DFT results

- NaAgIn2S4 (I-4): GGA-PBEsol mean electron effective mass 0.16 m_e
- cubic Na2KAs (Fm-3m): WC mean electron effective mass 0.07 m_e
- BeMgSnSiP4 (I-4): PBEsol+D3(BJ) mean electron effective mass 0.31 m_e
- Hg2Te2SeS3 (Cm): r²SCAN+D3(BJ) (remark: doubtful) mean electron effective mass 0.38 m_e
- CuIrS2 (P21/m): N12 (remark: doubtful) mean electron effective mass 0.36 m_e
- monoclinic Zn2BaCs2Se4 (C2/m): AM05 mean electron effective mass 0.24 m_e
- rhombohedral InGeTe3 (R-3): r²SCAN+rVV10 mean electron effective mass 0.10 m_e
- SrY2F8 (C2/m): HLE16 mean electron effective mass 4.44 m_e
- tetragonal ordered ZnS0.4Te0.6 (I-4m2): SCAN+rVV10 mean electron effective mass 0.13 m_e
- rhombohedral SnSrSe2 (R-3m): mTASK mean electron effective mass 0.30 m_e
- rocksalt CsF, +1.6% uniaxial strain along [001], other dimensions held: rSCAN mean electron effective mass 0.42 m_e
- orthorhombic ordered Mg0.75Hg0.25O (Cmmm): r²SCAN mean electron effective mass 0.26 m_e
- trigonal Al2BP2As (P3m1): mBJ (remark: doubtful) mean electron effective mass 0.40 m_e
- orthorhombic Zn3SeTe2 (Imm2): DFT-LDA mean electron effective mass 0.07 m_e
- orthorhombic ordered LuScS2Br1.5Cl0.5 (Fmm2): r²SCAN+D3(BJ) mean electron effective mass 1.65 m_e
- rhombohedral KBrCl2 (R-3m): DFT-LDA mean electron effective mass 0.86 m_e
- monoclinic CsFr2HF2 (C2/m): GGA-PBEsol mean electron effective mass 0.39 m_e
- hexagonal LuKO2 (P63/mmc): GGA-PBEsol mean electron effective mass 0.39 m_e
- tetragonal Zr2N2O (I4/mmm): GGA-PBEsol (remark: doubtful) mean electron effective mass 0.32 m_e
- CaBeGe (F-43m): HSE mean electron effective mass 0.36 m_e
- Na6Ga2As3P (Cm): r²SCAN+D4 mean electron effective mass 0.55 m_e
- trigonal Mg2CaSb2 (P-3m1), +3% biaxial strain in the (0001) plane: GGA-PBEsol mean electron effective mass 0.29 m_e
- rhombohedral PbP2Te4 (R-3m): DFT-LDA mean electron effective mass 0.09 m_e
- trigonal Al2InLuO6 (P-3m1): GGA-PBEsol mean electron effective mass 0.37 m_e